At the AM05 level, CaSb<sub>2</sub> (P2<sub>1</sub>/m) shows a density of states within about 0.4 eV of the Fermi level of 0.343 states/eV per atom.
At the DFT (LDA) level, Ni<sub>2</sub>NbW<sub>6</sub>Ta<sub>3</sub> (Immm) (keeping the Ta<sub>3</sub>W<sub>6</sub>NbMo<sub>2</sub> lattice) shows a density of states within about 0.4 eV of the Fermi level of 0.885 states/eV per atom.
At the rSCAN level, Ga<sub>4</sub>NP<sub>2</sub>As (Pmm2) shows a density of states within about 0.4 eV of the Fermi level of 0.020 states/eV per atom.
According to DFT-PBEsol, NiV<sub>2</sub>In<sub>3</sub>Se<sub>6</sub> (P-62m) has a density of states within about 0.4 eV of the Fermi level of 0.713 states/eV per atom, a spin polarisation near the Fermi level of 26.54 %, a highest zone-centre vibration of the computed cell of 306.1 cm⁻¹ and a largest spin moment on one atom of 0.944 μB.
According to HISS, ScNi2Zn (Immm) has a density of states within about 0.4 eV of the Fermi level of 0.497 states/eV per atom.
According to DFT-PBEsol, AlCuMo (P4/nmm) has a density of states within about 0.4 eV of the Fermi level of 0.423 states/eV per atom and a highest zone-centre vibration of the computed cell of 309.4 cm⁻¹.
At the DFT-r2SCAN level, rocksalt YS (Fm-3m) shows a density of states within about 0.4 eV of the Fermi level of 0.406 states/eV per atom.
According to optPBE-vdW, Mo<sub>6</sub>Ta<sub>4</sub>TiZr (C2/m) has a density of states within about 0.4 eV of the Fermi level of 1.069 states/eV per atom.
According to DFT-r2SCAN, NiBaGe (Pnma) has a density of states within about 0.4 eV of the Fermi level of 0.531 states/eV per atom.
At the DFT-HSE06 level, Ba3LaO4 (C2/m) shows a density of states within about 0.4 eV of the Fermi level of 0.207 states/eV per atom.
According to DFT (LDA), In<sub>3</sub>Cr<sub>2</sub>NbHf<sub>6</sub> (Cmmm) has a density of states within about 0.4 eV of the Fermi level of 0.818 states/eV per atom.
At the r²SCAN+SOC level, In<sub>3</sub>Sc<sub>2</sub>La (P4/mmm) shows a density of states within about 0.4 eV of the Fermi level of 0.705 states/eV per atom.